DFT results

## the reaction Al(EtCp)Cl2* → Al(EtCp)Cl* + Cl* on Al/Ir-terminated IrAl(110)
rev-vdW-DF2 results
remark: this method puts whole depositions too far uphill
reaction energy (each species adsorbed separately): 0.04 eV

## the gas-phase ion-pair formation e⁻ + Si(NCO)4 → Si(NCO)3⁺ + NCO⁻ + e⁻
ωB97M-V//ωB97X-D3(BJ) results
remark: not checked against measurements
thermochemical threshold energy at 0 K: 8.98 eV

## the gas-phase reaction V(NtBu)(NEtMe)3 → V(NtBu)(NEtMe)2 + NEtMe
PBE0-D3(BJ) results
V-N distance to the leaving ligand in the reactant: 1.874 Å
total Wiberg-Mayer bond order to the leaving ligand: 0.85
relaxed force constant of the bond that breaks: 305 N/m
Bader charge on the leaving ligand in the reactant: -0.49 e
electronic dissociation energy to unrelaxed fragments: 332 kJ/mol

## thermal ALD of Ir on Ir(111) from IrH(CO)4, then HCHO, doses: 10 Pa for 2 s then 100 Pa for 10 s, with 5 s purges
a mean-field microkinetic model on rev-vdW-DF2 (worse than guessing on published processes) results
remark: this model missed its lab check; the model has no sink for the precursor's carbon, so any that stays limits growth; unlimited, CVD-like growth from an endless supply of gas, with solid C favoured
net Ir growth per cycle (100 °C): 3.6 atoms/nm²
net Ir growth per cycle (200 °C): 1800 atoms/nm²
net Ir growth per cycle (300 °C): 120000 atoms/nm²
net Ir growth per cycle (400 °C): 120000 atoms/nm²

## HfO2 (Pca2_1, no. 29), vacancy on the O sublattice, charge +1, spin 1/2, on the O site with 3 Hf at a mean 2.10 Å, about C1 symmetry, nucleus: O with 3 Hf at 2.01 to 2.19 Å, 3.73 Å from the atom with the most spin
HSE06 results
remark: the electron may be partly the host's own
net p spin on the atom (in its PAW sphere): 0.009 electrons

## wurtzite Zn0.67Mg0.33O doped with 8.33% Sr on the cation sites, stress-free, one quasi-random Zn28Mg16Sr4O48 cell
r2SCAN+rVV10 results
remark: not checked against measurements
longitudinal sound speed along c at open circuit: 6.47 km/s

## amorphous sp²-BN, reaction B-N + NH3 → B-NH2 + H-N of one molecule with one B-N bond, at one 1.51 Å bond picked for a low transition state and for a low product, with the attacked B bonded to 3 N, and the leaving N to 3 B at angles of 105° and 135° to the bond
r2SCAN+rVV10 results
remark: not checked against measurements; the glass is a bond-switching model; the molecule is no longer intact at the start
energy of the molecule beside the bond before it reacts (relative to the free gas and the empty glass): -1.26 eV

## Si(100)-(2×1):H with one H per dimer atom, reaction SnCl4 → SnCl3* + Cl*, 1.18 nm² cell
r2SCAN+rVV10 results
remark: not checked against measurements
reaction energy (from the separated reactants to the adsorbed products): -0.88 eV

## an isolated pair of neutral Cl and Sn atoms, lowest electronic state found, classical scattering by the repulsive part of the potential, by centre-of-mass energy
scalar-relativistic CCSD(T) results
remark: not checked against measurements; less sure, as one determinant describes the pair poorly
momentum-transfer cross section (at 1000 eV): 1.35 Å²

## Si2ON2 (Cmc21), interstitial Pt
DD-RSH-CAM results
remark: a lower state may be missing; a further charge may be stable; the carriers may be the host's own; a charge may not be stable; this method missed its lab check
lowest stable charge: -4 e

## oxygen vacancy in TiN(001)/a-SiO2/TiN(001) stack with 1.7 extra O atoms per nm², 2.0 Å from the electrode's outer plane at interface 1, at a site bonded to 2 Si + 1 Ti, 8.6×10¹³ per cm²
HSE06 results
remark: one site in one model; not checked against measurements
formation energy at the electrode's Fermi level (against O2 molecules): 5.41 eV
scavenging energy to move this site's O into the electrode (negative if favourable) (on an inner site of the electrode's N, which is pushed towards the interface or into it): 3.84 eV
scavenging energy to move this site's O into the electrode (negative if favourable) (in a vacancy of N that the electrode already has): 1.26 eV
energy to move this site's O to the nearer interface (negative if favourable): 1.52 eV

## amorphous In-Ga-O with In:Ga = 3:1, In atom (bonded to 6 O; 3.24 Å from the defect) at interstitial H (charge +1; as a hydroxyl; nearest metals In at 2.5 Å, In at 2.7 Å, In at 2.7 Å, Ga at 2.8 Å and Ga at 2.9 Å)
r²SCAN results
remark: such values missed their lab check, which had only other elements; a learned potential made the glass; includes a lasting rearrangement of the glass
quadrupole coupling C_Q of ¹¹⁵In: 204 MHz
field-gradient asymmetry η: 0.39

## NiLuP (P6_3/mmc, no. 194), r2SCAN structure
r2SCAN + Boltzmann transport with a constant mean free path results
remark: this method missed its lab check
apparent carrier density from the size of the mean Hall coefficient at 295 K: 4.75 ×10²² cm⁻³
Hall mobility at 295 K per nm of mean free path: 0.805 cm²/(V s)

## first transition state in the aqueous cleavage of the Si-Si bond of Si(OH)3-SiH3 (a cluster model of silicon) by OH⁻, no further explicit waters, etchant at 1 mol/L, associative path; at this point: Si-O forms
B3LYP-D4/C-PCM results
Si-Si distance (bond to the leaving group): 2.330 Å
magnitude of the imaginary frequency: 144 cm-1
Si-O distance (forming bond): 2.455 Å
angle between the forming bond and the bond to the leaving group: 81 degrees

## an isolated pair of neutral Ni and Kr atoms, lowest electronic state found, spin-unrestricted
scalar-relativistic r2SCAN results
expectation value of S² (0.25 Å apart): 2.00
expectation value of S² (0.3 Å apart): 0.00
expectation value of S² (0.35 Å apart): 0.00
expectation value of S² (0.4 Å apart): 0.00
expectation value of S² (0.45 Å apart): 6.01
expectation value of S² (0.5 Å apart): 2.01

## gas-phase reaction Al(N(CH3)2)2Cl → AlH(N(CH3)2)Cl + CH3NCH2
rev-vdW-DF2//PBE0-D3(BJ) results
remark: not checked against measurements
reaction enthalpy at 298 K: 152.2 kJ/mol

## H-covered Ge(111) with one adatom bound to each topmost Ge, etch step (*Ge)GeF3 + HF(g) → *GeH + GeF4(g) (HF breaking the last Ge-Ge back bond; once the site has reacted with 2 HF), 1.25 nm² cell
r2SCAN+rVV10 results
remark: this method missed its lab check on barriers; a barrierless path may exist; other bonds change too
activation barrier (from the adsorbed state): 1.98 eV
transition-state energy (relative to the separated reactants): 1.57 eV

## a shorted capacitor of polar (Pca21) Hf0.5Zr0.5O2 (001) between Mo(110) electrodes, 8 cation planes thick, ordered alloy, bcc Mo strained to fit the film, abrupt single-domain model, polarization counted from cubic fluorite, with 1/2 O removed and 1/2 F added for each outermost cation at its top interface, polarized away from the top interface
PBEsol on r2SCAN+rVV10 geometries results
remark: not checked against measurements
shift of the top interface's electron barrier from the stoichiometric interface's: -0.07 eV

## (0001) surface of β-Si3N4 covered with NH2 (6.0 nm⁻²) and NH (6.0 nm⁻²), reaction N-SiH2I* + NH2 → N-SiHI* + NH3 (hydrogen abstraction by a radical; following N-H* + SiH2I2 → N-SiH2I* + HI; the grafted Si is bonded to one NH of the surface), 1.50 nm² cell
r2SCAN+rVV10 results
remark: charges from the smooth valence density
Bader charge of the reacting Si atom at the transition state: 2.54 e
Bader charge of the reacting H atom at the transition state: -0.47 e
Bader charge of the reacting N atom at the transition state: -0.91 e

## amorphous oxide with a metal composition of In:Ga:Zn = 1:1:2, Ga atom (bonded to 4 O; 3.00 Å from the defect) at an O vacancy (charge +2; the missing O was bonded to 1 In and 2 Ga; nearest metals In at 2.2 Å, Ga at 3.0 Å, Ga at 3.0 Å, Zn at 3.1 Å and Ga at 3.4 Å)
HSE06 on r2SCAN geometries results
remark: such values missed their lab check; a learned potential made the glass
quadrupole coupling C_Q of ⁷¹Ga: 26.1 MHz

## low-density amorphous InGaZnO4 (5.53 g/cm³), In atom (bonded to 4 O at 2.05 to 2.11 Å), defect-free, quenched sample 3
r²SCAN results
remark: such values missed their lab check, which had only other elements; a learned potential made the glass
quadrupole coupling C_Q of ¹¹⁵In: -137 MHz
field-gradient asymmetry η: 0.54

## SiBr4 on the TiN(111) surface passivated by a complete layer of NH where the next N layer would be, coverage 1.08 per nm², intact
r2SCAN+rVV10 results
remark: an idealized termination
shortest nonbonded distance from adsorbate Br to surface H: 2.86 Å
largest change in Br-Si bond length on adsorption: 0.020 Å

## the reaction BHBr* → BH* + Br* on Mo(321)
harmonic transition-state theory on r2SCAN+rVV10//rev-vdW-DF2 results
remark: the same calculation in rev-vdW-DF2 missed its lab check on barriers
log10 of the forward rate constant in s⁻¹ (200 °C): 12.2
log10 of the forward rate constant in s⁻¹ (300 °C): 12.3
log10 of the forward rate constant in s⁻¹ (400 °C): 12.3
log10 of the backward rate constant in s⁻¹ (300 °C, per site at unit coverages): -4.0

## Si-substituted Pca2₁ HfO2, 6.25% of cation sites, stress-free, one quasi-random Hf30Si2O64 cell, single domain, axis 1 the long one and 3 along the polarization as counted from fluorite
HSE06 results
remark: not checked against measurements
piezoelectric constant d33,f of a clamped film (along c): -6.91 pm/V